Calculated properties

1. orthorhombic MoRh5 (No. 65): PBEsol (remark: without LO-TO splitting) highest Γ-point phonon frequency 256 1/cm
2. monoclinic Cd3SbCl3 (No. 6): PET-OMat-S (machine-learned potential) (remark: without LO-TO splitting) highest Γ-point phonon frequency 224 1/cm
3. hexagonal V5AlC2 (No. 187): PET-OMAD-S (machine-learned potential) (remark: without LO-TO splitting) highest Γ-point phonon frequency 704 1/cm
4. Zn2AgGaSe4 (Amm2): MACE-MPA-0 (machine-learned potential) (remark: without LO-TO splitting) highest Γ-point phonon frequency 239 1/cm
5. tetragonal MnAuCu (No. 107): PET-OMat-S (machine-learned potential) (remark: without LO-TO splitting) highest Γ-point phonon frequency 207 1/cm
6. CdZnSSe (R3m), on the lattice of MgZnSSe: PBEsol (remark: without LO-TO splitting) highest Γ-point phonon frequency 321 1/cm
7. tetragonal Hf3NbO8 (No. 115): SevenNet-l3i5 (machine-learned potential) (remark: without LO-TO splitting) highest Γ-point phonon frequency 658 1/cm
8. orthorhombic CoPd4NiSn2 (No. 38): MACE-MPA-0 (machine-learned potential) (remark: without LO-TO splitting) highest Γ-point phonon frequency 203 1/cm
9. tetragonal InAl4As4Sb (No. 119): GFN1-xTB (tight binding) (remark: without LO-TO splitting) highest Γ-point phonon frequency 372 1/cm
10. Ni7Pt2 (P-62m): EAM (force field) (remark: without LO-TO splitting) highest Γ-point phonon frequency 295 1/cm
11. tetragonal IrRh6In (No. 123): PBEsol (remark: without LO-TO splitting) highest Γ-point phonon frequency 241 1/cm
12. tetragonal BaPr2Sc2O7 (No. 139): MACE-MPA-0 (machine-learned potential) (remark: without LO-TO splitting) highest Γ-point phonon frequency 649 1/cm
13. tetragonal V2MoSi2 (No. 127): HSE06 (remark: without LO-TO splitting) highest Γ-point phonon frequency 517 1/cm
14. trigonal Nb4W3Mo2 (No. 164): PBEsol (remark: without LO-TO splitting) highest Γ-point phonon frequency 250 1/cm
15. PtPd3Ni4 (I4/mmm): r²SCAN (remark: without LO-TO splitting) highest Γ-point phonon frequency 245 1/cm
16. tetragonal Zr2GeAs3 (No. 115): PBEsol (remark: without LO-TO splitting) highest Γ-point phonon frequency 229 1/cm
17. cubic SrCaOsH6 (No. 216): PBEsol (remark: without LO-TO splitting) highest Γ-point phonon frequency 1915 1/cm
18. tetragonal FeNiAl2 (No. 123): LDA (remark: doubtful: differences from other cells or methods may come from unequal k-meshes, smearings or other settings; without LO-TO splitting) highest Γ-point phonon frequency 403 1/cm
19. tetragonal HfTiNbGa (No. 99): PET-MAD-S 1.6 (machine-learned potential) (remark: without LO-TO splitting) highest Γ-point phonon frequency 239 1/cm
20. Nb3NiO8 (Cm): MACE-MPA-0 (machine-learned potential) (remark: without LO-TO splitting) highest Γ-point phonon frequency 905 1/cm
21. tetragonal Fe6CoPt2Rh (No. 99): SevenNet-0 (machine-learned potential) (remark: without LO-TO splitting) highest Γ-point phonon frequency 269 1/cm
22. orthorhombic K2SnAs2 (No. 72): PET-MAD-S 1.6 (machine-learned potential) (remark: without LO-TO splitting) highest Γ-point phonon frequency 230 1/cm
23. hexagonal La2Zn2SiGe (No. 187): PET-OMat-S (machine-learned potential) (remark: without LO-TO splitting) highest Γ-point phonon frequency 305 1/cm
24. Sr2BiTaO6 (Fm-3m): AM05 (remark: without LO-TO splitting) highest Γ-point phonon frequency 839 1/cm
25. tetragonal Ta2MnRu (No. 123): PET-OMat-S (machine-learned potential) (remark: without LO-TO splitting) highest Γ-point phonon frequency 223 1/cm
26. Nb6MoOs (Pmmm): MACE-MPA-0 (machine-learned potential) (remark: without LO-TO splitting) highest Γ-point phonon frequency 250 1/cm
27. rhombohedral Cd2Hg2SSe3 (No. 160): PET-MAD-S 1.6 (machine-learned potential) (remark: without LO-TO splitting) highest Γ-point phonon frequency 263 1/cm
28. trigonal Li7Ni2 (No. 162): HSE06 (remark: without LO-TO splitting) highest Γ-point phonon frequency 469 1/cm
29. rhombohedral WHf4C5 (No. 160): PET-OMAD-S (machine-learned potential) (remark: without LO-TO splitting) highest Γ-point phonon frequency 761 1/cm
30. Cu2NiSn (P4/mmm): CHGNet 0.3.0 (machine-learned potential) (remark: without LO-TO splitting) highest Γ-point phonon frequency 176 1/cm
31. orthorhombic Y3Lu3Al2N (No. 42): PBEsol (remark: without LO-TO splitting) highest Γ-point phonon frequency 426 1/cm
32. tetragonal K2CdSiSe4 (No. 121): r²SCAN (remark: without LO-TO splitting) highest Γ-point phonon frequency 428 1/cm